DFT results

Q: What does HSE06 ΔSCF on r2SCAN+rVV10 geometries give for an N atom (in C6H18N3Ti; bonded to 2 C and Ti; accepting an H bond from O; one of 3 alike) of the adsorbed product of the step O-H* + Ti(NMe2)4 → O-Ti(NMe2)3* + HNMe2 on hydroxylated hexagonal La2O3(0001), with 10.0 OH per nm² (coverage 0.83 per nm²) (remark: not checked against measurements; one of several forms of this termination; the surface is metastable, as it has a lower form; the product may have lower forms; a little less sure, as it converged slowly)?
A: The N 1s core-level shift with respect to N bound to 2 C and Ti in gaseous Ti(NMe2)4 is -1.58 eV.

Task: estimate the r2SCAN+rVV10 result for the etch step SF6(g) → 2 F (each on 2 Hf) + SF4 (on 1 O), with the surface's O-Hf formed, and Hf-O parted (SF6 breaking its S-F bond) on bare monoclinic HfO2(001) (1.06 nm² cell) (remark: the surface is metastable, as it has a lower form).
Answer: difference in zero-point energy between the transition state and the adsorbed state (TS minus adsorbed) -0.12 eV, zero-point contribution to the energy of the transition state above the separated reactants -0.10 eV, zero-point energy correction to the pre-reaction adsorption energy 0.01 eV and zero-point energy correction to the reaction energy, from separated reactants to product 0.00 eV

Q: What does HSE06 on r2SCAN geometries give for a Ga atom (neighbours O at 1.86, 1.86, 1.88 and 1.90 Å; nearest metal Ga at 2.90 Å; 3.8 Å from the defect) at an O vacancy (charge +1; the missing O was bonded to 2 Ga and 1 Zn; nearest metals Ga at 1.7 Å, Zn at 1.7 Å, Ga at 2.9 Å, Ga at 3.1 Å and Ga at 3.3 Å) in non-crystalline In–Ga–Zn oxide with [In]:[Ga]:[Zn] = 1:4:1 (remark: a learned potential made the glass; this form is never the stable one in HSE06)?
A: The s-projected atomic spin population (PAW sphere) is 0.003 electrons, the p-projected spin density integrated over the atomic PAW sphere is 0.001 electrons and the on-site d spin population (PAW sphere) is 0.001 electrons.

Q: What does HSE06 ΔSCF on r2SCAN geometries give for a Ga atom (with a share of the trapped electrons; neighbours O at 1.89, 1.91 and 1.96 Å; nearest metal Ga at 2.49 Å; 2.65 Å from the defect) at interstitial H (charge -1; as a hydroxyl; nearest metals In at 2.3 Å, Ga at 2.5 Å, Ga at 2.6 Å, Ga at 2.7 Å and Zn at 3.0 Å) in non-crystalline In–Ga–Zn oxide with [In]:[Ga]:[Zn] = 2:3:1 (remark: not checked against measurements; a learned potential made the glass; metals trap two of the electrons, and in HSE06 such forms are almost never as stable as charge +1; includes a lasting rearrangement of the glass; without the cell's charged background, about 0.2 eV higher per unit of positive charge)?
A: The Ga 2p binding energy relative to the average for gallium in the defect-free film is -0.43 eV.

Q: What does r2SCAN+rVV10 give for Ba/W co-substituted Pca2₁ Hf$_{0.5}$Zr$_{0.5}$O$_{2}$ (Ba on 3.12% of cation sites, W on 3.12% of cation sites) (zero stress, single Hf$_{15}$Zr$_{15}$BaWO$_{64}$ SQS, homogeneous polarization switching via the tetragonal phase) (remark: this method missed its lab check; the tetragonal structure is no minimum here, so the path may pass by others; real films switch at far lower fields)?
A: The ideal coercive field from the steepest point of the switching energy profile, forward is 9.4 MV/cm and the backward intrinsic coercive field (maximum-slope estimate from the switching path) is 10.1 MV/cm.

Task: estimate the HSE06 on r2SCAN geometries result for an O atom (bonded to 2 In and 2 Zn at 1.92 to 2.31 Å) in amorphous In-Ga-Zn oxide (In:Ga:Zn = 5:1:6) (defect-free, quenched sample 7) (remark: such values missed their lab check; a learned potential made the glass).
Answer: ¹⁷O quadrupole coupling C_Q (eQV_zz/h) 2.91 MHz

Task: estimate the DD-r2SCAN + one-dimensional multiphonon theory with HSE06 coupling result for the complex formed by the gallium vacancy and a sulfur-for-nitrogen substitution in GaN (gallium nitride) (overall spin moment 2 μB when the defect charge is 0, 1 μB when it is -1) (remark: from an extrapolated curve; such values missed their lab check badly, and real capture can be far faster).
Answer: electron capture cross section by direct multiphonon emission at 300 K for the defect in charge state 0 3.5e-21 cm²

Task: estimate the GGA-PBEsol result for the band of the bend of OH bonded to Ga and In (the lower in wavenumber of 2 such; one mode per cell) at the reacting site after the step O-H* + O-Si(SiCl3)Cl2* → (O)2Si(SiCl3)Cl* + HCl (earlier: Si2Cl6 binds at O-H and loses Cl as HCl; SiCl3 = trichlorosilyl) on a-InGaZnO$_{4}$ with 6.9 surface OH sites per nm² (cell area 1.2 nm²) (remark: not checked against measurements; one small patch, and a learned potential made the glass; another conformer than in r2SCAN+rVV10; a dipole slope is far from the other methods'; the product may have lower forms; less sure, as it couples to atoms that were held).
Answer: surface-normal component of the infrared intensity per cell 13 km/mol